Calculated properties

Task: estimate the HSE06 hybrid DFT result for Ta substituting for Ag (site 1 of 2) in Ag3PS4 (Pmn21) (1 in 12).
Answer: substitutional energy 0.83 eV

Task: estimate the r2SCAN+D4 result for Vac_Zn[0] in MgZn2S3 (Cmc21) (48-atom simulation cell).
Answer: total spin magnetic moment of the cell 1.972 μ_B and largest single-site spin moment (m_max) 0.282 μ_B

Task: estimate the GGA-PBEsol result for a neutral U vacancy in U2O2Te (I4/mmm) (25-atom cell, from the pure elements).
Answer: formation energy 0.26 eV

Q: What does r2SCAN meta-GGA give for the (001) surface of MnP-type RhSb (12.6 Å thin film)?
A: The surface energy σ is 1.02 J/m².

Q: What does r2SCAN meta-GGA give for HgTe (F-43m)?
A: The lattice parameter along the a axis is 6.580 Å.
As measured, it has a = 6.448 Å (coloradoite).

Task: estimate the r2SCAN+rVV10 result for the (100) surface of TiCo2Al2 (I4mm) (11.2 Å thin film) (remark: doubtful: it includes the strain energy of another functional's geometry).
Answer: surface energy σ 2.52 J/m²

Q: What does GGA-PBEsol give for the (010) surface of W4Ni3 (Cm) (5.3 Å thin film) (remark: doubtful: the cells may differ in a second way, such as a distortion that only some of them made, so their differences needn't come from the stated change)?
A: The surface energy σ is 2.80 J/m².

Task: estimate the r2SCAN meta-GGA result for the (11-20) surface of YPtP (P-6m2) (8.2 Å thin film).
Answer: calculated E_g 0.00 eV

Q: What does EAM (force field) give for FeCoPd4Ni10 (C2/m)?
A: The average volume per atom is 12.3 Å3/atom.

Q: What does MACE-MPA-0 (machine-learned potential) give for the (0001) surface of BaPb3 (R-3m) (14.2 Å thin film)?
A: The surface energy σ is 0.31 J/m².

Task: estimate the r2SCAN meta-GGA result for the (11-20) surface of ordered Ta0.5Nb0.5N (P-6m2) (7.3 Å thin film).
Answer: surface energy σ 3.29 J/m²

Task: estimate the DFT-LDA result for Cs4Na2Li2Te3Se (Fmm2).
Answer: mixing enthalpy with respect to P-4m2 Cs2NaLiTe2 and P-4m2 Cs2NaLiSe2 7.804 meV atom⁻¹ and directionally averaged hole effective mass (harmonic mean) 0.794 m₀

Task: estimate the r2SCAN meta-GGA result for the (010) surface of Y3Pt2PdIn2Sn (Amm2) (13.3 Å film).
Answer: surface energy σ 1.52 J/m²

Task: estimate the HSE06 hybrid DFT result for Zn substituting for Al (next to 2 As and 2 P) in Ga3Al4P2As5 (I-4m2) (1 in 8) (remark: doubtful: it includes the strain energy of another functional's geometry).
Answer: substitutional energy 1.66 eV

Q: What does r2SCAN meta-GGA give for a neutral Hf vacancy (next to 4 Hf and 12 Zn) in ScHf3Zn8 (P3m1) (36-atom cell)?
A: The average nearest-neighbor outward relaxation at the defect site is -0.022 Å and the maximum atomic displacement in the host lattice is 0.292 Å.

Task: estimate the GGA-PBEsol result for Li_Nb in NbS (P3m1) (1 of 18 replaced).
Answer: substitutional energy -0.71 eV